Simulation summary

Crystal, Symmetry, System, Theory, Remark, ω_max(Γ) [cm^-1]
In5P2AsBi2, R3m, -, DFT (PBEsol), without LO-TO splitting, 305
rock-salt ZrN, Fm-3m, +2.25% shear strain between [001] and [110], DFT (PBEsol), without LO-TO splitting, 502
RbCsAuBi, Ama2, -, SevenNet-0 (machine-learned potential), without LO-TO splitting, 162
TiSTe, P-3m1, -4.5% biaxial strain in the (0001) plane, rVV10, without LO-TO splitting, 379